compound; symmetry; system; theory; result
BeGeAsP; Cc; -; r2SCAN; "distance between the nearest beryllium and phosphorus atoms 2.17 angstrom; distance between the nearest beryllium and arsenic atoms 2.26 angstrom; distance between the nearest germanium and phosphorus atoms 2.34 angstrom"
Zr3GeO8; I-42m; Zr 3d5/2 core level; HSE06; EB measured from E_VBM 178.13 eV